crystal; space group; method; net magnetic moment [μB per atom]
silver mercury indium telluride (AgHg2InTe4); I-42m, tetragonal; r2SCAN meta-GGA; 0.00